Simulation summary

Pt4Al (P4/m) by PBEsol → net spin moment 0.0 μ_B/atom
CsNaMoO4 (F-43m) by r2SCAN+rVV10 → net spin moment 0.0 μ_B/atom